First-principles data

crystal, space group, method, result
tetragonal AlCu4Ge3Sr2, "P-4m2, no. 115", DFT (r2SCAN), interband contribution to ε_2 at 3 eV 8.7; interband contribution to ε_2 at 5 eV 7.3
tetragonal Pt9Sn2Ta, "P4/mmm, no. 123", DFT (r2SCAN), interband contribution to ε_2 at 3 eV 21; interband contribution to ε_2 at 5 eV 8.7
hexagonal Hf3Sb2ZnZr3, "P-62m, no. 189", DFT (r2SCAN), interband contribution to ε_2 at 0.5 eV 34; interband contribution to ε_2 at 0.75 eV 29; interband contribution to ε_2 at 1 eV 24; interband contribution to ε_2 at 1.25 eV 25; interband contribution to ε_2 at 1.5 eV 27; interband contribution to ε_2 at 2 eV 19
rhombohedral BPPd6Sr2, "R-3m, no. 166", DFT (r2SCAN), interband contribution to ε_2 at 3 eV 9.9; interband contribution to ε_2 at 5 eV 4.7
LaRuSn, C2/m, DFT (r2SCAN), interband contribution to ε_2 at 3 eV 15; interband contribution to ε_2 at 5 eV 10
monoclinic C2NSc6Se3, "C2/m, no. 12", DFT (r2SCAN), interband contribution to ε_2 at 3 eV 7.3; interband contribution to ε_2 at 5 eV 9.4
spinel Cr2CuSe4, -, DFT (r2SCAN), interband contribution to ε_2 at 3 eV 8.6; interband contribution to ε_2 at 5 eV 8.5
Y10Si3Sb3, P-62m, DFT (r2SCAN), interband contribution to ε_2 at 3 eV 12; interband contribution to ε_2 at 5 eV 9.8
trigonal Ba2InZn6, "P-3m1, no. 164", DFT (r2SCAN), interband contribution to ε_2 at 3 eV 9.6; interband contribution to ε_2 at 5 eV 3.0
Mg3NiPt2, Cmmm, DFT (r2SCAN), interband contribution to ε_2 at 0.5 eV 22; interband contribution to ε_2 at 0.75 eV 26; interband contribution to ε_2 at 1 eV 26; interband contribution to ε_2 at 1.25 eV 24; interband contribution to ε_2 at 1.5 eV 23; interband contribution to ε_2 at 2 eV 17
hexagonal Cu4LaPt, "P-6m2, no. 187", DFT (r2SCAN), interband contribution to ε_2 at 3 eV 11; interband contribution to ε_2 at 5 eV 7.4
orthorhombic CaIn4Pd, "Pmma, no. 51", DFT (r2SCAN), interband contribution to ε_2 at 3 eV 9.8; interband contribution to ε_2 at 5 eV 4.7
PbSe, Pm-3m, r²SCAN+rVV10, interband contribution to ε_2 at 3 eV 21; interband contribution to ε_2 at 5 eV 7.5
Mg3Sn2, R-3c, DFT (r2SCAN), interband contribution to ε_2 at 3 eV 25; interband contribution to ε_2 at 5 eV 3.7
tetragonal La4P5Th, "I4/m, no. 87", r²SCAN+rVV10, interband contribution to ε_2 at 3 eV 7.5; interband contribution to ε_2 at 5 eV 6.9
Hf8C4ON3, R-3m, DFT (r2SCAN), interband contribution to ε_2 at 3 eV 3.5; interband contribution to ε_2 at 5 eV 5.7